- rock-salt MgO with 2 Sc in place of Mg and 2 N in place of O in a 16 f.u. cell, lowest arrangement found, stress-free, space group Fmmm, pseudocubic axes a ≤ b ≤ c, single domain at 0 K and fixed strain: GGA-PBEsol (remark: the same calculation in r2SCAN+rVV10 missed its lab check; r2SCAN+rVV10 misses the rise in permittivity seen in real (Be,Mg)O films) average static dielectric constant 12.7, static κ along the a axis 12.1, static permittivity in the b direction 13.0, static permittivity parallel to the c axis 13.0
- P42/nmc-phase HfO$_2$ whose cation sites are 6.25% La and whose anion sites are 3.12% H, fully relaxed Hf$_{30}$La$_2$O$_{62}$H$_2$ supercell, one special quasi-random structure: HSE (remark: the same calculation in r2SCAN+rVV10 missed its lab check; the tetragonal cell is distorted, and is tetragonal only on average) average low-frequency dielectric constant at constant strain 34.4, ε$_{min}$^S (static, smallest principal value) 28.0, intermediate principal low-frequency dielectric constant at constant strain, ionic plus electronic 36.1, largest principal static dielectric constant at fixed strain 39.1
- perovskite SrTiO$_3$/SrZrO$_3$ (001) superlattice, stacking 1/3, all stresses relaxed, Pc structure, pc axes a ≤ b, single-domain state at 0 K, cell shape and size fixed: r²SCAN+rVV10 with PBEsol's Born charges and ε∞ (remark: not checked against measurements; the cell is polar, so this may be a frozen ferroelectric's response; omits the quantum motion that keeps real SrTiO3 non-polar) average static dielectric constant 37.2, ε$_⊥$(ω = 0) normal to the layers 42.2, static κ along the a axis 34.7, static permittivity in the b direction 34.7, static permittivity parallel to the c axis 42.2
- tetragonal P42/nmc Hf$_{0.5}$Zr$_{0.5}$O$_2$ with Pr substituting 6.25% of the cation sites and charge-compensating vacancies on 1.56% of the O sites, fully relaxed Hf$_{15}$Zr$_{15}$Pr$_2$O$_{63}$ supercell, one special quasi-random structure: r²SCAN+rVV10 (remark: this method missed its lab check; the tetragonal cell is distorted, and is tetragonal only on average) average low-frequency dielectric constant at constant strain 53.0, ε$_{min}$^S (static, smallest principal value) 21.8, intermediate principal low-frequency dielectric constant at constant strain, ionic plus electronic 48.7, largest principal static dielectric constant at fixed strain 88.6
- Ge-doped monoclinic Hf$_{0.75}$Zr$_{0.25}$O$_2$ (P21/c) with 3.12% of cation sites substituted, fully relaxed Hf$_{23}$Zr$_8$GeO$_{64}$ supercell, one special quasi-random structure: r²SCAN+rVV10 average low-frequency dielectric constant at constant strain 18.0, ε$_{min}$^S (static, smallest principal value) 15.0, intermediate principal low-frequency dielectric constant at constant strain, ionic plus electronic 18.5, largest principal static dielectric constant at fixed strain 20.5
- S-substituted tetragonal HfO$_2$ (P42/nmc) with S on 6.25% of the anion sites, supercell of Hf$_{32}$O$_{60}$S$_4$, σ$_{ij}$ = 0 for all components: r²SCAN+rVV10 (remark: this method missed its lab check; the tetragonal cell is distorted, and is tetragonal only on average; linear only in small fields) average low-frequency dielectric constant at constant strain 30.1, ε$_{min}$^S (static, smallest principal value) 19.9, intermediate principal low-frequency dielectric constant at constant strain, ionic plus electronic 33.7, largest principal static dielectric constant at fixed strain 36.5
- O-deficient, Sc-doped monoclinic Hf$_{0.75}$Zr$_{0.25}$O$_2$ (P21/c), 12.5% of cation sites holding Sc and 3.12% of O sites empty for charge neutrality, fully relaxed Hf$_{21}$Zr$_7$Sc$_4$O$_{62}$ supercell, one special quasi-random structure: r²SCAN+rVV10 average low-frequency dielectric constant at constant strain 17.3, ε$_{min}$^S (static, smallest principal value) 14.8, intermediate principal low-frequency dielectric constant at constant strain, ionic plus electronic 18.1, largest principal static dielectric constant at fixed strain 18.9
- polar Pca2₁ phase of Hf$_{0.5}$Zr$_{0.5}$O$_2$ with 12.5 cat.% Y and 6.25 cat.% Mo, fully relaxed Hf$_{13}$Zr$_{13}$Y$_4$Mo$_2$O$_{64}$ supercell, one special quasi-random structure: GGA-PBEsol average low-frequency dielectric constant at constant strain 26.2, ε$_{aa}$(0) at fixed strain, a being the long axis 21.7, b-axis static k value at fixed strain 29.2, ε$_{cc}$(0) at fixed strain, c being the polar axis 27.8
- tetragonal (P42/nmc) Hf0.25Zr0.75O2 with La on 12.5% of the cation sites and compensating vacancies on 3.12% of the O sites, stress-free, one quasi-random Zr21Hf7La4O62 cell: r²SCAN+rVV10 (remark: this method missed its lab check; the tetragonal cell is distorted, and is tetragonal only on average) average low-frequency dielectric constant at constant strain 32.5, ε$_{min}$^S (static, smallest principal value) 28.3, intermediate principal low-frequency dielectric constant at constant strain, ionic plus electronic 31.4, largest principal static dielectric constant at fixed strain 37.7
- MgO (rock salt) with 2 of Mg substituted by Zr plus 2 Mg-site vacancies in 16 formula units, lowest-energy arrangement found, stress-free, space group C2/m, pseudocubic axes with a ≤ b ≤ c, single domain at 0 K, clamped strain: LDA (remark: the same calculation in r2SCAN+rVV10 missed its lab check; r2SCAN+rVV10 misses the rise in permittivity seen in real (Be,Mg)O films) average static dielectric constant 12.7, static κ along the a axis 10.6, static permittivity in the b direction 13.7, static permittivity parallel to the c axis 13.7
- orthorhombic Pca2_1 Hf$_{0.5}$Zr$_{0.5}$O$_2$ with Ga and Sc on 3.12% and 3.12% of the cation sites and compensating V_O on 1.56% of the O sites, fully relaxed Hf$_{15}$Zr$_{15}$GaScO$_{63}$ supercell, one special quasi-random structure: HSE average low-frequency dielectric constant at constant strain 22.9, ε$_{aa}$(0) at fixed strain, a being the long axis 19.8, b-axis static k value at fixed strain 23.9, ε$_{cc}$(0) at fixed strain, c being the polar axis 24.9
- polar Pca2₁ phase of Hf$_{0.5}$Zr$_{0.5}$O$_2$ with 12.5 cat.% Al and 6.25 cat.% Mo, fully relaxed Hf$_{13}$Zr$_{13}$Al$_4$Mo$_2$O$_{64}$ supercell, one special quasi-random structure: GGA-PBEsol average low-frequency dielectric constant at constant strain 27.6, ε$_{aa}$(0) at fixed strain, a being the long axis 21.0, b-axis static k value at fixed strain 30.9, ε$_{cc}$(0) at fixed strain, c being the polar axis 30.9
- O-deficient, Ho-doped monoclinic ZrO$_2$ (P21/c), 6.25% of cation sites holding Ho and 1.56% of O sites empty for charge neutrality, fully relaxed Zr$_{30}$Ho$_2$O$_{63}$ supercell, one special quasi-random structure: LDA average low-frequency dielectric constant at constant strain 19.0, ε$_{min}$^S (static, smallest principal value) 16.0, intermediate principal low-frequency dielectric constant at constant strain, ionic plus electronic 19.6, largest principal static dielectric constant at fixed strain 21.4
- (La, Sc) co-substituted perovskite CaTiO$_3$ (1 La on Ca sites and 1 Sc on Ti sites per 8 formula units), monodomain at 0 K and constant strain, one unstressed quasi-random configuration, SG P1, pseudocubic lattice parameters a ≤ b ≤ c: GGA-PBEsol (remark: the same calculation in r2SCAN+rVV10 missed its lab check; the perovskite cell's tilts and polarity may come from its cation order; a very soft mode makes the permittivity uncertain along one axis; functionals disagree on how polar it is; the cell is polar, so this may be a frozen ferroelectric's response; r2SCAN+rVV10 overestimates undoped CaTiO3's permittivity) average static dielectric constant 185, static κ along the a axis 278, static permittivity in the b direction 147, static permittivity parallel to the c axis 128